With DFT (r2SCAN), we obtain for the (101) surface plane of TiHfSi (P4/nmm) (film thickness 9.9 Å) a surface energy of 2.71 J/m2. Calculations on the (11-20) surface of InAl3As3Sb (R3m) (10.4 Å film) with PET-OMAD-S (machine-learned potential) yield a surface energy of 0.60 J/m2.